Simulation summary

Task: estimate the r²SCAN+rVV10 result for orthorhombic Zr₂UO₆ (space group Pmmn, No. 59).
Answer: largest atomic moment 1.60 μB, magnetisation 0.00 T and lead of parallel spins over the best other order -21 meV per magnetic atom

Q: What does DFT-PBE give for SrSeO3 (space group P21/m)?
A: The magnetic moment is 0.00 μB per atom.